Q: What does LAK with a full core hole on r2SCAN geometries give for an O atom (neighbours Zn at 1.97 Å (which has 4 O), Zn at 1.98 Å (4 O), Zn at 2.02 Å (4 O), In at 2.16 Å (6 O)) in amorphous In-Zn-O with In:Zn = 1:2 (melt-quench model no. 3, without defects, 1 eV smearing, energy calibration from the experimental ZnO peak position) (remark: such values missed their lab check; a learned potential made the glass)?
A: The O K-edge absorption threshold (taken at a cross-section of 0.25 Mb) is 531.91 eV, the normalized first moment of the O K-edge XAS spectrum over 528–548 eV is 538.49 eV, the O K-edge XANES peak energy (peak 1 of 3) is 534.4 eV, the O K-edge NEXAFS peak energy (2nd peak out of 3) is 537.2 eV and the oxygen K-edge NEXAFS peak position (3rd peak out of 3) is 544.4 eV.

Q: What does LAK on r2SCAN geometries give for a Zn atom (bonded to 5 O; 3.78 Å from the defect) at an O vacancy holding two H (charge 0; as two H on metals; the missing O was bonded to 4 Zn; nearest metals Zn at 2.0 Å, Zn at 2.1 Å, Zn at 2.4 Å, Zn at 2.8 Å and Zn at 2.9 Å) in amorphous Ga-Zn-O with Ga:Zn = 1:5 (remark: such values missed their lab check; a learned potential made the glass; includes a lasting rearrangement of the glass)?
A: The ⁶⁷Zn NQCC (C_Q) is 26.3 MHz.

Q: What does r2SCAN+rVV10 give for a single Ge adatom on 1L-MoTe₂ (remark: functionals disagree on its spin)?
A: The shortest distance to an Te atom at the transition state of the lowest-barrier hop is 2.76 Å, the transition-state height above the clean surface's topmost atom, for the lowest-barrier hop is 2.15 Å, the Bader partial charge at the lowest-barrier hop's transition state is 0.19 e and the absolute Hirshfeld spin moment of the adatom at the saddle point of the easiest hop is 0.94 μ_B.

Task: estimate the rev-vdW-DF2 result for *Mo(CO)₅ → *Mo(CO)₄ + *CO on β-Mo₂N(001) (Mo/N-terminated) (remark: this method missed its lab check; only an estimate, as no saddle converged).
Answer: activation barrier relative to the adsorbed reactant 0.06 eV

Task: estimate the HSE06 on r2SCAN geometries result for rutile GeO2 (P42/mnm) with Sb on 4.17% of the Ge sites (1.5×10²¹ cm⁻³) (periodic array of neutral dopants, at the undoped r2SCAN lattice, no spin-orbit coupling) (remark: this method missed its lab check).
Answer: optical effective mass of the conduction electrons 0.444 m_e and unscreened plasma frequency 2.15 eV

Q: What does HSE06-D3(BJ)//r2SCAN+rVV10 give for the reaction O-H* + La(iPrCp)3 → O-La(iPrCp)2* + iPrCpH (first ligand exchange) on α-cristobalite SiO₂(101) with a single-silanol surface concentration of 4.9 × 10¹⁴ cm⁻² (simulation cell of area 1.63 nm²) (remark: crowded by its periodic images)?
A: The computed thin-slab band gap with surface states for the activated complex is 3.94 eV.

Task: estimate the r2SCAN-D4/SMD//B3LYP-D4 with no outer waters result for the complexation of aqueous [CrO₂(OH)₂] by H₃PO₄ to form [CrO₃(H₃PO₄)] with loss of H₂O (ligand, in any protonation state: phosphate) (remark: not checked against measurements, and ωB97M-V/SMD's mean absolute error on binding constants is 9.3 log units).
Answer: logarithmic equilibrium constant log K at 25 °C -2.3

Q: What does rev-vdW-DF2//r2SCAN+rVV10 give for the reaction H2O(g) → O(surface) + H2(g) on cubic-phase TaN (100) surface, bare before adsorption, with 15.6 × 10¹⁴ O atoms/cm² adsorbed (cell area 0.77 nm²) (remark: not checked against measurements; a rebuilt layer, which a real surface needn't reach; r2SCAN+rVV10's magnetism here may be an artefact; the slab may be too thin; the starting surface has a lower form)?
A: The mean ΔE_rxn from zero up to this coverage is -1.64 eV.

Q: What does ωB97M-V/SMD//B3LYP-D4 give for the aqueous-phase attack of the H₂F₃⁻ ion that cleaves the Si–N bond of Si(NHSiH₃)₂(NH₂)-NH₂ (a cluster representing silicon nitride) (3 extra explicit H2O, [etchant] = 1 M, associative alternative to the lowest pathway found) (remark: this method missed its lab check; ωB97M-V's Si-N barriers are far below those from measured etch rates)?
A: The Gibbs free energy barrier at 25 °C (largest rise from the reactants or any preceding minimum) is 33.4 kJ mol⁻¹.

Task: estimate the PBEsol ΔSCF on r2SCAN geometries result for the (Sn_Hf + Liᵢ) complex in monoclinic HfO₂ (space group P2₁/c, No. 14) (charge +1, atom: Li with 5 O at 1.83 to 2.22 Å, 1 Sn at 2.41 Å and 1 Hf at 2.62 Å, part of the defect) (remark: such values missed their lab check, which had only other elements).
Answer: Li 1s XPS chemical shift vs. Li on the Hf site (q = -3) 1.04 eV

Task: estimate the PBEsol ΔSCF on r2SCAN+rVV10 geometries result for an Al atom (bonded to 3 C, and to N of the surface) of intact adsorbed AlEt3 on pristine GaN (10-10) facet (θ = 1.01 nm⁻²) (remark: not checked against measurements; at best metastable, as a reacted form is lower).
Answer: Al 2p3/2 core-level shift relative to Al bonded to 3 C in gas-phase AlEt3 -0.95 eV

Task: estimate the r2SCAN on r2SCAN+rVV10 geometries result for a C atom (bonded to H and 2 C) of intact adsorbed acetylacetone (enol) on bare alpha-Al₂O₃ (1-102) (θ = 0.82 nm⁻²) (remark: at best metastable, as a reacted form is lower).
Answer: atoms-in-molecules (AIM) charge on C in the ground state 0.18 e, Bader charge on C in the core-hole state, including the charge of the hole -1.27 e and adsorbate Bader electron gain in the core-hole state (overstates charge transfer) 0.19

Task: estimate the HISS result for P replacing one Si atom near the interface of the HfO₂/Si(001) stack after H addition (8.5 Å inside the Si from interface 1, where its top (001) surface meets HfO₂) (remark: one site in one model; the passivant doesn't stay bonded at the defect; not checked against measurements).
Answer: energy of passivation with H₂ molecules as the source or sink of atoms (EF midway between the Si VBM and CBM, negative if exothermic) 1.39 eV

Task: estimate the HSE result for an indium dangling bond with two As neighbours and one O neighbour plus an added Cl atom, near an Al₂O₃/InAs(001) (In-terminated) interface (within InAs at 0.5 Å from interface 2, formed by Al₂O₃ and the lower InAs(001) surface ending in a cation plane) (remark: one site in one model; a nearby site is lower; a lower state of another sort isn't counted; the site was built around H, so may be tight; a lower structure may be missing; includes a wider rearrangement of the stack; not checked against measurements).
Answer: energy of reaction for passivation, with the atomic chemical potential fixed by Cl₂ molecules and EF at the centre of the InAs band gap (negative if energy is released) -0.43 eV and passivation energy ΔE_pass with HCl as precursor and 1/2 H₂ as by-product (negative = exothermic), EF at midgap of InAs 0.55 eV

Task: estimate the ωB97X-D3(BJ) result for the transition state for the protolysis reaction RhCl₃ + (CH₃)₃CNH₂ → Rh((CH₃)₃CNH)Cl₂ + HCl in the gas phase (S = 0 pathway).
Answer: d(H–Cl) of the forming bond 1.31 Å and forming-bond H-Cl Mayer BO 0.88

Task: estimate the HISS result for substitutional F on the O site in amorphous In-Zn-O (In:Zn = 1:5) (O site originally coordinated by two Zn at 2.00 and 2.11 Å and two In at 2.15 and 2.21 Å) (remark: a learned potential made the glass; not checked against measurements; one site in one model).
Answer: Fermi level, counted upwards from the conduction band minimum, at which the ion takes two electrons and parts into a neutral O vacancy and a distant ion (charge +1) 0.30 eV